Computed values

Calculations on an unsupported (001) nanosheet comprising 6 cationic layers of m-ZrO2 (P21/c) (1 Y (on Zr) + 1 H (interstitial) per 54 Å² 2×1 cell, clean faces, dopants at the film centre) with r2SCAN on r2SCAN+rVV10 geometries (remark: not checked against measurements) yield a solution energy, taking up bixbyite Y2O3 and H2O and giving off monoclinic ZrO2 of 0.020 eV per Y and an unsigned change in vacuum-level step relative to the undoped film of 0.04 eV.

With r2SCAN ΔSCF on r2SCAN+rVV10 geometries, we obtain for a C atom (in C4F3; bonded to F and C, and to Al of the surface) of reacted hexafluorobutadiene (split into 3 × F (on Al) and C4F3 (on Al and N)) on bare AlN(10-10) (coverage 1.08 per nm²) (remark: not checked against measurements; other products may be lower) a chemical shift ΔE_b of the carbon 1s binding energy relative to carbon bonded to 2 fluorine atoms and to carbon in C4F6 vapour of -5.84 eV, a ΔBE_initial-state(C 1s) vs. C bonded to 2 F and C in C4F6(g) of -3.86 eV and a ΔBE_final-state(C 1s) vs. C bonded to 2 F and C in C4F6(g) of -1.98 eV.

With binary-encounter-Bethe (BEB) theory on Hartree-Fock orbitals with an ωB97M-V threshold, we obtain for gaseous PbCl3 (name: lead trichloride) (remark: this method missed its lab check; too low, as an outer core shell is left out) a maximum total electron-impact ionization cross section of 12.7 Å².

Calculations on SiH3SiH2SiH2 on Co/Si-terminated CoSi2(110) with optB88-vdW//rev-vdW-DF2 (remark: the same calculation in rev-vdW-DF2 missed its lab check; a bond is so stretched that an adsorbate may be little more than its pieces; some starts fell apart, so it may be short-lived) yield a ΔE_form (ref. SiH4(g) and H2(g)) of -1.64 eV.

With PBE0-D3(BJ) on r2SCAN+rVV10 geometries, we obtain for one N2 molecule in GeSe in the amorphous state (remark: not checked against measurements; a learned potential made the glass) a median lowest-site insertion energy E_ins (5 cells, free-gas reference, negative = bound) of 0.18 eV.

Calculations on the (S_C + V_C) complex in cubic diamond (carbon) (charge -1, spin 1/2, about D3d symmetry, nucleus: S with 6 C at 1.97 Å, part of the defect and with the most spin) with r2SCAN on HSE06 geometries (remark: the isotropic part lacks core polarization) yield an A_iso(³³S) of 1071 MHz and a ³³S anisotropic hf interaction constant b (A_parallel = a_iso + 2b) of -3.01 MHz.

With rev-vdW-DF2, we obtain for the reaction Ni(dmap)2* → Ni(CH3N(CH3)CHCH(CH3)O)(dmap)* + H* on Ni/Si-terminated NiSi(111) precovered with 2.6 H per nm² (1.54 nm² cell, dmap: 1-dimethylamino-2-propoxide) (remark: this method missed its lab check on clean surfaces' barriers; further bonds break past the saddle) a barrier height from the adsorbed reactant to the transition state of 2.11 eV and an apparent activation energy relative to the gas-phase reactant of -1.88 eV.

Calculations on polar orthorhombic (Pca21) ZrO2 with Sr on 6.25% of the cation sites and W on 6.25% of the cation sites (stress-free, one quasi-random Zr28Sr2W2O64 cell) with LDA (remark: not checked against measurements) yield a mean electronic dielectric constant of 5.57.

Calculations on Mg segregated at the Σ9 (114)[1-10] symmetric tilt grain boundary in fcc Cu (substitutional at the most open Cu site, one solute per 1.08 nm²) with r²SCAN (remark: this method missed its lab check) yield a solute segregation energy, referenced to a substitutional site in bulk Cu (negative values favour segregation) of -0.50 eV.

Calculations on O2* → 2 O* on Ru(10-15) with 1.2 nm⁻² of preadsorbed 2,3-dimethylbutadiene (1.69 nm² cell, dmbd: 2,3-dimethylbutadiene) with optB88-vdW//rev-vdW-DF2 (remark: the same calculation in rev-vdW-DF2 missed its lab check on clean surfaces' barriers; the clean surface's value is doubtful; the clean surface's cell may differ in width) yield a transition-state destabilisation relative to the clean surface, both energies referenced to the gas (positive = less stable) of -0.09 eV.

With HSE06 on r2SCAN geometries, we obtain for an O atom (bonded to 2 Ga and 1 Zn; 2.67 Å from the defect) at an O vacancy (charge 0; the missing O was bonded to 1 Ga and 3 Zn; nearest metals Zn at 1.5 Å, Zn at 1.6 Å, Zn at 1.9 Å, Ga at 1.9 Å and Zn at 3.7 Å) in gallium zinc oxide (amorphous, 1 Ga per 1 Zn) (remark: such values missed their lab check; a learned potential made the glass) a ¹⁷O quadrupole coupling constant (C_Q) of 5.09 MHz.

Calculations on initially clean Pd(100) after adsorption of 19.8 Cl atoms per nm² (surface unit cell of 1.21 nm²) with r2SCAN+rVV10 (remark: a rebuilt layer, which a real surface needn't reach; from a provisional projection; its electronic state is in doubt; r2SCAN+rVV10's magnetism here may be an artefact) yield a ⟨ICOHP⟩ of Cl–Pd bonds, added Cl bound to 2 Pd of -2.39 eV and a mean chlorine–palladium bond order (ICOBI) for added chlorine bound to 2 Pd of 0.40.

With r2SCAN+rVV10, we obtain for a wurtzite-structured AlN(0001) thin film with ruthenium (0001) top and bottom electrodes shorted together (8 cation planes thick, hcp Ru strained to fit the film, abrupt single-domain model, with 2/3 N added for each outermost cation at its top interface, polarized away from the top interface) (remark: not checked against measurements; sensitive to the k-mesh in the reference capacitor) an n-type Schottky barrier shift at the top interface with respect to the stoichiometric case of -1.21 eV.

Calculations on the surface reaction HCOOH_ads → CHOH_ads + O_ads on Mo(110) with 5.3 × 10¹⁴ cm⁻² of preadsorbed I (1.12 nm² surface supercell) with rev-vdW-DF2 yield a breaking O-C bond distance at the TS of 1.73 angstrom, a ν‡ (magnitude of the imaginary frequency, fixed slab) of 213 cm-1, a net Bader charge of the adsorbate at the transition state of -0.98 e and a zero-point energy correction to the forward activation energy of -0.03 eV.

Calculations on AlAs (space group F-43m) doped with Sn to 1.4×10²¹ cm⁻³ (6.25% substitution of Al) (periodically doped with neutral impurities, r2SCAN cell parameters from before doping, excluding SOC) with HSE06 on r2SCAN geometries (remark: not checked against measurements) yield an E_F − E_CBM of the pure host at equal electron concentration with a homogeneous compensating background charge of 0.514 eV.

With RPBE//r2SCAN+rVV10, we obtain for the reaction Ag* + Cl* + CH3OH(g) → Ag(OCH3)* + HCl(g) at a top Ag atom (originally bonded to 4 Cl) on AgCl(100) (1.81 nm² cell) (remark: not checked against measurements; the whole slab distorted, so it may not be the real surface) a reaction energy of the ligand uptake step of 1.19 eV.

With r²SCAN, we obtain for a Ga atom (bonded to 6 O; 3.34 Å from the defect) at interstitial H (charge -1; as H on metal; nearest metals Ga at 1.6 Å, Ga at 2.1 Å, In at 3.1 Å, Ga at 3.3 Å and Ga at 3.4 Å) in In-Ga-Zn oxide (amorphous, 1:4:1 metal atomic ratio) (remark: such values missed their lab check; a learned potential made the glass; usually not the lowest form at this charge; includes a lasting rearrangement of the glass) a C_Q (e²qQ/h) of ⁷¹Ga of 12.1 MHz and a quadrupolar asymmetry of 0.81.

Calculations on the reaction SiCl2* → SiCl* + Cl* (decomposition of an adsorbed fragment; the group's Cl moves to a surface Si atom that is bonded to its site) bridging neighbouring atoms of two dimers in one row (Si and Si) on otherwise bare Si(001)-(2×1) (surface cell area 2.36 nm²) with transition-state theory on rev-vdW-DF2//r2SCAN+rVV10 (remark: r2SCAN+rVV10 missed its lab check on barriers; a state with two lone dangling bonds may have a lower, spin-polarized form) yield a log10 of the rate constant in s⁻¹ at 400 °C of 10.5, a log10 of the rate constant in s⁻¹ at 600 °C of 11.0, a log10 of the rate constant in s⁻¹ at 800 °C of 11.2 and a log10 of the rate constant in s⁻¹ at 1000 °C of 11.4.

With HSE06 ΔSCF on r2SCAN+rVV10 geometries, we obtain for a surface Hf atom (bonded to 6 O, and to Cl of the adsorbate; 3.1 Å below the adsorbate-free surface's top heavy atom) beside the adsorbed product of the step O-H* + TaCl5 → O-TaCl4* + HCl on amorphous HfO2 with 6.7 OH groups/nm² (0.84 nm⁻² coverage) (remark: its lab check passed, but had no case like this; one small patch, and a learned potential made the glass; its calibration, in a metal, may not carry over; the product may have lower forms; less sure for a transition metal in a compound) a Hf 4f7/2 binding energy (referenced to the vacuum level of the adsorbate-free surface, calibrated to one measured line) of 21.08 eV.

Calculations on an O atom (bonded to 2 Ga and 1 Zn at 1.84 to 1.96 Å) in In-Ga-Zn oxide (amorphous, 3:1:1 metal atomic ratio) (undefected host, quenched structure no. 6) with HSE06 on r2SCAN geometries (remark: such values missed their lab check; a learned potential made the glass) yield a ¹⁷O quadrupole coupling constant (C_Q) of 6.20 MHz.

With a collision-limit estimate on r2SCAN-D4//PBE0-D3(BJ), we obtain for the gas-phase reaction MnCp(CO)2(CNMe) → MnCp(CO)(CNMe) + CO (CNMe: methyl isocyanide) (remark: not checked against measurements) an upper limit of log10 k∞ (k∞ in s⁻¹) at 300 °C of -1.5 and an upper limit of log10 k∞ (k∞ in s⁻¹) at 400 °C of 1.6.

Calculations on the aqueous cleavage of the In-N bond of InF2(H2O)-NHIn(OH)2(H2O) (a cluster model of InN) by HF2⁻ (3 further explicit waters, etchant at 1 mol/L, a path on which the metal first binds the new group) with ωB97M-V/SMD//B3LYP-D4 (remark: this method missed its lab check; includes the metal's uptake of water; the metal may hold too few waters; forms with a further bridge, which can be much lower, were left out) yield an electronic energy of the pre-reaction complex with respect to the separated reactants of -156.6 kJ mol⁻¹, an In–F-forming, In–O-breaking TS1 electronic energy relative to separated reactants of -130.9 kJ mol⁻¹, a ΔE_elec (separated reactants → INT, bond intact, new metal-bound group other than H2O) of -173.3 kJ mol⁻¹, a relative electronic energy of transition state 2 (In-N scission and H transfer, separated reactants as zero) of -96.0 kJ mol⁻¹ and an electronic energy of the exit-channel complex relative to the separated-reactant asymptote of -166.9 kJ mol⁻¹.

Calculations on Pd on Si's site in zinc-blende SiGe (space group F-43m) (an ordered alloy, charge -1, spin 1/2, about C1 symmetry, nucleus: Si with 4 Ge at 2.40 to 2.41 Å, 3.79 Å from the atom with the most spin) with HSE06 (remark: not the lowest state that a search found; the ground state is unsure; sensitive to the k-mesh) yield a N↑ − N↓ in the atom's Voronoi cell of 0.046 electrons, a N_s↑ − N_s↓ in the atom's PAW sphere of 0.004 electrons, a PAW-sphere p spin population of the atom of 0.011 electrons and an atomic d spin population ρ_d (PAW sphere) of 0.003 electrons.

Calculations on Si-H bond oxidation by HO2⁻ in water (Si cluster model SiH(SiH3)2-H) (stepwise oxidative pathway, 1 M etchant, 4 added explicit waters) with r2SCAN-D4/SMD//B3LYP-D4 (remark: this method missed its lab check) yield a Δ‡G at 25 °C (greatest increase from the reactants or any preceding local minimum) of 42.3 kJ mol⁻¹ and a log10 of the pseudo-first-order Eyring rate constant per bond in s⁻¹ at 25 °C and 1 mol/L etchant of 5.4.

Calculations on the reaction SiH3* → SiH2* + H* (decomposition of an adsorbed fragment; the group's H moves to a surface Ge atom that is three or more bonds from its site, and its Si atom bonds to a surface Ge atom that is two bonds from its site) at the two atoms of one dimer (Ge-SiH3 and Ge-H) on otherwise adsorbate-free Ge(001)-2×1 at −3.0% in-plane strain (surface cell area 2.41 nm²) with HSE06-D3(BJ)//r2SCAN+rVV10 (remark: not checked against measurements) yield a reaction energy to the product at the most stable site found of -0.28 eV.

With LAK on r2SCAN geometries, we obtain for an O atom (bonded to 2 In, 1 Ga and 1 Zn; 2.82 Å from the defect) at an O vacancy with one H 3.4 Å away (charge -1; as H on metal; the missing O was bonded to 1 In, 1 Ga and 2 Zn; the metals nearest to the vacant site are In at 1.4 Å, In at 2.1 Å, In at 2.1 Å, Zn at 3.0 Å and Ga at 3.4 Å) in In-Ga-Zn oxide (amorphous, 4:2:3 metal atomic ratio) (remark: such values missed their lab check; a learned potential made the glass; metals trap two of the electrons, and in HSE06 such forms are almost never as stable as charge +1) a ¹⁷O quadrupole coupling constant (C_Q) of -2.22 MHz.

Calculations on Ti on the Al site at the CSL interface between Al-terminated θ-CuAl2(001) and O-terminated α-quartz SiO2(0001) (solute occupying an Al site 3.5 Å from the interface plane, one per 1.08 nm², surface cells matched 3:5, rotated by 15°, SiO2 strained 3.5% and -0.4%) with r²SCAN (remark: not checked against measurements; an idealized interface, with no sites tried inside the SiO2; the partner has distorted) yield an energy change on moving the solute from a substitutional site in bulk CuAl2 to the segregation site of 0.12 eV.

With DD-r2SCAN, we obtain for the Fe_B defect in zincblende boron nitride (net magnetization 4 μB (q = +1), 5 μB (q = 0), metastable geometry for q = +1) (remark: a lower electronic state was found) a configuration coordinate displacement ΔQ for the +1/0 transition of 0.50 amu^½ Å and a largest shift in atomic position between the relaxed +1 and 0 charge states of 0.05 angstrom.

With r²SCAN, we obtain for the (Fe_Sc + V_Sc) complex in cubic scandium oxide (minimum-energy geometry along the jump path) (remark: a rival form or path lies close; the supercell may bias an open shell's anisotropy; not checked against measurements) a lowest principal elastic dipole moment at charge -3 and E_F = E_v (positive sign: defect expands the lattice) of 3.7 eV, a P_2 (principal elastic dipole components ordered P_1 ≤ P_2 ≤ P_3, positive = expansive), q = -3, E_F = E_VBM of 4.8 eV and a maximum principal elastic dipole, charge -3, E_F − E_VBM = 0 (positive for expansion) of 12.1 eV.

Calculations on a single Au adatom on bare RuAl(110) with r2SCAN+rVV10 (remark: this method missed its lab check on metal adatoms; the program warned about an electronic state; the slab's magnetism may be an artefact) yield an adatom adsorption energy, E_ads = E(slab+atom) − E(slab) − E(atom) of -3.672 eV.

With HSE06 on r2SCAN geometries, we obtain for an O atom (bonded to 1 In, 1 Ga and 2 Zn; 2.79 Å from the defect) at interstitial H (charge -1; as H on metal; nearest metals Zn at 1.7 Å, Zn at 1.9 Å, Zn at 2.0 Å, Zn at 3.1 Å and Zn at 3.4 Å) in amorphous In-Ga-Zn oxide (In:Ga:Zn = 1:3:6) (remark: such values missed their lab check; a learned potential made the glass; usually not the lowest form at this charge; includes a lasting rearrangement of the glass) a ¹⁷O quadrupole coupling constant (C_Q) of -2.84 MHz.

With r2SCAN+rVV10//rev-vdW-DF2, we obtain for the reaction Ti(C6H6)2* → Ti(cyclo[CCHCHCHCHCH])(C6H6)* + H* on Si-terminated C54-TiSi2(111) precovered with 8.8 Si per nm² (1.82 nm² surface supercell) (remark: the same calculation in rev-vdW-DF2 missed its lab check on clean surfaces' barriers; the search may have missed a lower arrangement of the layer) a barrier height from the adsorbed reactant to the transition state of 1.27 eV, an apparent activation energy relative to the gas-phase reactant of -0.98 eV and a transition-state destabilisation relative to the clean surface, both energies referenced to the gas (positive = less stable) of -0.43 eV.